{"compound": "TiZrNb2Si2", "space_group": "I4mm, tetragonal", "method": "r²SCAN+SOC", "density of states within about 0.2 eV of the Fermi energy [states/eV per atom]": 0.480}
{"compound": "AlInGaBSbAs3", "space_group": "Pm, monoclinic", "method": "DFT-HSE06", "harmonic mean of the directional hole effective masses [m₀]": 0.172, "ΔH_mix relative to AlInGaBAs4 (Pm) and AlInGaBSb4 (Pm) [meV atom⁻¹]": -10.7}
{"compound": "LaAuZnP2", "space_group": "P3m1", "system": "on the lattice of LaAuZnAs2", "method": "DFT-HSE06", "frequency of the lowest Γ-point optical mode (negative values denote imaginary frequencies) [1/cm]": 54.30}
{"compound": "V3Si2", "space_group": "P4/mbm, tetragonal", "method": "rMS-RPBEl", "density of states within about 0.2 eV of the Fermi energy [states/eV per atom]": 0.814}
{"compound": "BiAsSe", "space_group": "C2/m, monoclinic", "system": "1.5 GPa", "method": "r²SCAN+D3(BJ)", "remark": "without LO-TO splitting", "top zone-centre optical mode [1/cm]": 221}
{"compound": "MgYAu2Cd2", "space_group": "P-3m1, trigonal", "method": "DFT-PBEsol", "remark": "without LO-TO splitting", "top zone-centre optical mode [1/cm]": 238}
{"compound": "CuPbAsO4", "space_group": "P-1, triclinic", "system": "+0.75% (001) biaxial strain", "method": "PET-OMat-S (machine-learned potential)", "remark": "doubtful: a label or description may not fit the structure that was computed", "atomic volume [A^3/atom]": 16.9}
{"compound": "MgY3O", "space_group": "Pm-3m, cubic", "method": "MACE-MPA-0 (machine-learned potential)", "aggregate compressional wave velocity V_P [km/s]": 5.356, "polycrystalline shear wave velocity [km/s]": 3.056, "Debye temperature derived from elastic moduli [K]": 356.9}
{"compound": "RuB", "space_group": "P63/mmc, hexagonal", "method": "PBEsol+SOC", "theoretical band gap [eV]": 0.00}
{"compound": "Sc4GaC2Sb", "space_group": "P-6m2, hexagonal", "method": "r²SCAN+D3(BJ)-ATM+SOC", "density of states within about 0.2 eV of the Fermi energy [states/eV per atom]": 0.264}
{"compound": "Bi3GaSe6", "space_group": "R3m, rhombohedral", "system": "in the unit cell of Bi3InSe6", "method": "r²SCAN+D3(BJ)", "frequency of the lowest Γ-point optical mode (negative values denote imaginary frequencies) [1/cm]": -37.47}
{"compound": "In3N2P", "space_group": "P3m1", "system": "+3% uniaxial strain along [11-20], other dimensions held", "method": "DFT-r2SCAN", "frequency of the lowest Γ-point optical mode (negative values denote imaginary frequencies) [1/cm]": 38.30}
{"compound": "Cs3KS2", "space_group": "P-4m2, tetragonal", "method": "DFT-r2SCAN", "lattice constant a [Å]": 5.667, "c [Å]": 8.007, "ρ_calc [g/cm3]": 3.241, "avg. NN distance r_NN [Å]": 3.453}
{"compound": "NaNbO3", "space_group": "P4mm, tetragonal", "method": "M06-SX", "strong optical absorption onset E_onset at 10 μm⁻¹ [eV]": 4.789, "reflectivity at 589 nm [%]": 12.27, "RI at 589 nm": 2.078, "extinction coefficient κ (λ = 589 nm)": 0.000, "RI at 193 nm": 2.906, "extinction coefficient κ (λ = 193 nm)": 1.040}
{"compound": "SnGeSSe", "space_group": "Pmmn, orthorhombic", "system": "1 GPa", "method": "DFT-HSE06", "remark": "doubtful: it relaxed to a cell whose proportions differ from the given one's by over 8%", "atomic volume [A^3/atom]": 24.1}
{"compound": "LiZrIrSi", "space_group": "F-43m", "method": "MS2", "harmonic mean of the directional hole effective masses [m₀]": 0.668}